{"formula": "intermetallic YHoGa4", "sg": "F-43m, #216", "case": "1 + 1 superlattice", "xc": "BEEF-vdW", "magnetic moment per atom [Bohr magnetons per atom]": 0.6}
{"formula": "Nb2Ir2SiGe", "sg": "P-6m2", "xc": "MS-PBEl", "atomic volume [Å^3/atom]": 15}
{"formula": "Zn2Ni2SrBaSi4", "sg": "C222, #21", "xc": "PET-OMat-S (machine-learned potential)", "shear modulus (VRH average) [GPa]": 47.20, "Young's modulus E in the Hill approximation [GPa]": 117.8, "maximum zone-centre phonon frequency ω_max of the modelled cell [cm^-1]": 319.9, "ν_H": 0.248, "speed of sound (longitudinal, polycrystalline) [km s⁻¹]": 5.162, "aggregate shear-wave velocity V_S [km s⁻¹]": 2.990}
{"formula": "Na4SiGeO6", "sg": "Cm, #8", "case": "1 + 1 superlattice", "xc": "PBEsol", "theoretical VBM–CBM gap [eV]": 3.4}
{"formula": "BSe", "case": "sheet", "xc": "LDA", "formation energy from the elements [eV per atom]": -0.1}
{"formula": "Mn2Co2SiGe", "sg": "P-6m2", "case": "1 + 1 superlattice", "xc": "LDA", "electronic density of states near the Fermi level (within about 0.4 eV) [states/eV per atom]": 0.840, "spin polarisation in the vicinity of the Fermi level [%]": -17.64, "shear modulus (VRH average) [GPa]": 85.28, "Young's modulus E in the Hill approximation [GPa]": 227.8, "maximum zone-centre phonon frequency ω_max of the modelled cell [cm^-1]": 395.0, "largest local magnetic moment (spin contribution) [Bohr magnetons]": 2.047}
{"formula": "intermetallic Pt4CoNi", "sg": "P4/mmm, #123", "case": "1 + 1 superlattice", "xc": "WC", "electronic density of states near the Fermi level (within about 0.4 eV) [states/eV per atom]": 1.253, "spin polarisation in the vicinity of the Fermi level [%]": -33.62, "largest local magnetic moment (spin contribution) [Bohr magnetons]": 1.983}
{"formula": "Al2Co2Ru2NbTa", "sg": "P-4m2, #115", "case": "2 + 2 superlattice", "xc": "r2SCAN", "electronic density of states near the Fermi level (within about 0.4 eV) [states/eV per atom]": 0.359, "spin polarisation in the vicinity of the Fermi level [%]": 94.50, "largest local magnetic moment (spin contribution) [Bohr magnetons]": 1.241}
{"formula": "intermetallic ZrTaV4", "sg": "F-43m, #216", "case": "1 + 1 superlattice", "xc": "PBEsol", "bulk elastic modulus [GPa]": 179}
{"formula": "Sn2GaAlBa2H2", "sg": "P3m1, #156", "case": "1 + 1 superlattice", "xc": "PET-MAD-S 1.6 (machine-learned potential)", "bulk elastic modulus [GPa]": 42}
{"formula": "intermetallic MoFePt2", "sg": "P4/mmm, #123", "xc": "r2SCAN", "theoretical VBM–CBM gap [eV]": 0.0}
{"formula": "intermetallic Au2Zn3Cu3", "sg": "Pmmm, #47", "case": "1 + 1 superlattice", "xc": "BEEF-vdW", "formation energy from the elements [eV per atom]": -0.1}
{"formula": "intermetallic YRhIn2", "sg": "Cmcm, #63", "xc": "PET-OMat-S (machine-learned potential)", "bulk elastic modulus [GPa]": 87}
{"formula": "cesium potassium gold chloride CsKAu2Cl8", "sg": "C2, #5", "case": "1 + 1 superlattice", "xc": "AM05", "remark": "doubtful: it includes the strain energy of another functional's geometry", "formation energy from the elements [eV per atom]": -1.0}
{"formula": "intermetallic Fe3Co4Cu", "sg": "P4/mmm, #123", "xc": "MACE-MPA-0 (machine-learned potential)", "atomic volume [Å^3/atom]": 12}
{"formula": "intermetallic MgZrNi4", "sg": "F-43m, #216", "xc": "rVV10", "maximum zone-centre phonon frequency ω_max of the modelled cell [cm^-1]": 343.9, "ν_H": 0.300, "speed of sound (longitudinal, polycrystalline) [km s⁻¹]": 5.858, "aggregate shear-wave velocity V_S [km s⁻¹]": 3.129, "Debye characteristic temperature from elastic data [K]": 435.0}